Calculated properties

Co/Si-terminated CoSi(100) with N in a subsurface interstitial position, the most weakly bound atom of an adsorbed layer of 5.1 N atoms/nm² (4 per cell), with the others left on the surface, most stable site 2.15 to 4.3 Å deep; r2SCAN+rVV10 on rescaled rev-vdW-DF2 geometries (remark: the same calculation in rev-vdW-DF2 missed its lab check on pure metals; the slab may have a lower magnetic state; reference state: metastable, as a structure with two adatoms bonded lies lower); relative energy (on-surface nitrogen taken as zero): 2.23 eV
W diffusion along the Σ19 (116)[1-10] symmetric tilt grain boundary in bcc Mo; PBEsol (remark: the same calculation in r2SCAN missed its lab check; may depend on the cell's width); minimum activation energy over directions, referenced to bulk diffusion: -2.93 eV; ΔQ + E_seg for the direction of lowest activation energy, with ΔQ = Qgb − Q_bulk: -2.92 eV
a-InGaZnO (In:Ga:Zn = 2:3:1), O atom (bonded to 1 In and 2 Ga; to 2 In and 2 Ga without the defect; 2.20 Å from the defect) at interstitial H (charge -1; as a hydroxyl; nearest metals Ga at 2.3 Å, In at 2.7 Å, In at 2.8 Å, In at 3.1 Å and Ga at 3.2 Å); r²SCAN (remark: such values missed their lab check; a learned potential made the glass; it may ionize in a larger cell; metals trap two of the electrons, and in HSE06 such forms are almost never as stable as charge +1; the sign means little, as η is near 1); ¹⁷O quadrupolar coupling constant C_Q: 3.56 MHz; η (EFG): 0.96
otherwise H-passivated C(110) diamond surface, reaction Cl* + H* → HCl(g) (recombinative desorption) at two bonded surface atoms (C-Cl and C-H), 1.07 nm² cell; HSE06-D3(BJ)//r2SCAN+rVV10 (remark: r2SCAN+rVV10 missed its lab check on barriers; a higher saddle may lie on the way; the saddle may be that of another motion); activation energy Ea: 2.44 eV; reverse activation barrier measured from the adsorbed final state: 0.05 eV; overall kinetic barrier for reaction and desorption (largest cumulative climb between any state and a later one): 2.58 eV